Calculated properties

With PBEsol on HSE06 geometries, we obtain for the (Y_Hf + Cu_i) complex in m-hafnia (charge -1, spin 1/2, about C1 symmetry, nucleus: Hf with 7 O at 2.08 to 2.27 Å and 1 Cu at 2.70 Å, 2.7 Å from the atom with the most spin) (remark: hardly checked against measurements for such a metal; this charge is never the stable one; the orbital term is left out, and may be large; the isotropic part lacks core polarization) an A_iso(¹⁷⁷Hf) of 1.22 MHz and a ¹⁷⁷Hf anisotropic hyperfine parameter b (A∥ = a + 2b) of 3.69 MHz.

Calculations on Ta_Hf in HZO (HfZrO4) (space group Pc) (polar orthorhombic phase, Hf and Zr in alternate (001) planes, charge -2, spin 1/2, about C1 symmetry, nucleus: Hf with 7 O at 2.06 to 2.44 Å, 3.13 Å from the atom with the most spin) with r2SCAN on HSE06 geometries (remark: hardly checked against measurements for such a metal; this charge is never the stable one; the isotropic part lacks core polarization) yield an A_iso(¹⁷⁷Hf) of 22.9 MHz and a ¹⁷⁷Hf anisotropic hyperfine parameter b (A∥ = a + 2b) of 3.75 MHz.